{"compound": "reconstructed variant of OH-bearing amorphous SiO₂", "system": "one impact of a neutral 25 eV Ar atom, perpendicular impact, aimed 1.06 Å laterally from an O atom 2.2 Å beneath the top and 1.50 Å from a Si atom 2.4 Å beneath the top, 0 K slab, at the instant of greatest force on the projectile", "method": "r²SCAN", "remark": "not checked against measurements; one trajectory, not a mean; a learned potential made the glass", "potential energy (relative to the slab at rest and the projectile far away) [eV]": 7.62}